Computed values

Calculations on C₂N₄O₄Se₃ (space group C2/c) with HSE06+D3(BJ) yield a computed E_gap of 1.85 eV.

Calculations on Pt₂Fe₅Pd (space group Imm2) with r²SCAN (remark: doubtful: it includes the strain energy of another functional's geometry) yield an enthalpy of formation of -0.03 eV atom⁻¹.

With HSE06, we obtain for Mg₅MnPt₆ (space group Immm) (remark: not the ground state) an enthalpy of formation of -0.96 eV atom⁻¹.

With SevenNet-l3i5 (machine-learned potential), we obtain for Fe6Co2Pt3Ni (space group Amm2) (+1.5% biaxial strain in the (100) plane) an E(ε) − E(0) of 3.674 meV/atom and an average in-plane normal stress (+ tensile, − compressive) of 2.883 GPa.

With DD-r2SCANH, we obtain for Mg₂ZrTiO₆ (space group P4/mmm) a computed minimum direct energy gap of 3.032 eV.

With GFN1-xTB (tight binding), we obtain for SiSn (space group P63mc) a cell volume per atom of 27.5 Å³/atom.

With r²SCAN, we obtain for Mg₂VSb₃ (space group Cmcm) (remark: doubtful: a missing or small moment may come from starting with too little spin, or none) a density of 4.777 g cm⁻³, a mean NN distance of 2.658 Å, an a of 12.54 Å, a unit-cell parameter b of 8.822 Å, a cell length c of 5.843 Å and a mean bond length between the V site and its 4 nearest neighbours of 2.542 Å.

With B1WC, we obtain for YAgTe₂ (space group P-3m1) a computed E_gap of 1.31 eV.

With r²SCAN, we obtain for CsRbK2Ca4P4 (space group I4mm) a hole conductivity effective mass (directional harmonic mean) of 0.975 m0.

With r²SCAN, we obtain for Rb₂N₂F (space group C2/m) (+1.2% [001]/[010] shear strain) a near-Fermi-level density of states (DOS, window half-width ≈ 0.2 eV) of 0.484 states/eV per atom, an E(ε) − E(0) of 0.131 meV/atom and a shearing stress of 0.157 GPa.

Calculations on PbSeS (space group P4/mbm) with PBEsol yield an enthalpy of formation of -0.33 eV atom⁻¹.

Calculations on Sr₃Mg₃In₂Ga (space group P-62m) with PET-OMAD-S (machine-learned potential) yield a lowest zone-center optical phonon frequency (negative if imaginary) of 60.98 cm⁻¹.

With PET-OMAD-S (machine-learned potential), we obtain for GaAl₇Sb₂As₆ (space group Pm) an enthalpy of formation of -0.32 eV atom⁻¹.

With HSE06, we obtain for Sc₂Hf₃N₄ (space group P-3m1) a computed E_gap of 0.00 eV.

With WC, we obtain for AgHF2 (space group P63/mmc) (+2.4% biaxial strain in the (0001) plane, other dimensions held) a hole conductivity effective mass (directional harmonic mean) of 5.141 m0.

Calculations on InB2 (space group P6/mmm) with LDA yield a cell volume per atom of 11.2 Å³/atom.

Calculations on Ca₇Bi₃O₂ (space group I4/mmm) (+2.4% biaxial strain parallel to (001)) with AM05 yield a computed E_gap of 0.00 eV.

Calculations on SrLaGa8 (space group C2/m) (+0.5% biaxial strain in the (001) plane) with r²SCAN yield a near-Fermi-level density of states (DOS, window half-width ≈ 0.2 eV) of 0.269 states/eV per atom.

Calculations on anti-La2O3-type magnesium nitride (+3% biaxial strain parallel to (11-20)) with mBJ yield a CBM effective mass of 0.24 m0.

Calculations on Ni2AgIr4 (space group Imm2) with PBEsol yield a cell volume per atom of 13.5 Å³/atom.

With PBEsol, we obtain for ZrVMo₂N₄ (space group P-1) an incompressibility of 327 GPa.

With r²SCAN, we obtain for ordered HgS₀.₆Se₀.₄ (space group Cm) (uniaxially strained by +2.4% along [010], zero transverse strain) a mean NN distance of 2.609 Å, a shortest Hg nearest-neighbour distance of 2.583 Å and a distance from Hg to its farthest first-shell neighbor of 2.699 Å.

Calculations on Ag₂GeS₃ (space group Cmc2₁) (+2.4% (100) biaxial strain, out-of-plane dimension fixed) with PBEsol (remark: doubtful: the gap is so narrow that the bands may be inverted) yield a CBM effective mass of 0.09 m0.

Calculations on a sheet of USbAsO6 (+3% biaxial strain in its plane) with r2SCAN+D3(BJ)+SOC (remark: doubtful) yield an ionization potential of 6.60 eV.